First-principles data

At the TASK level, the C interstitial near the SiO2/4H-SiC(1-100) interface (6.2 Å into 4H-SiC from interface 2, bonded to 1 C + 2 Si at charge +2 and to 4 Si at charge -2) (remark: one site in one model; shallow levels aren't counted; the defect moves or rebonds away from this site; its depth differs with its charge) shows an equilibrium defect charge at EF − EV = 0, referenced to the 4H-SiC valence band of 2 e and a lowest-formation-energy charge state at the 4H-SiC conduction band minimum of -2 e.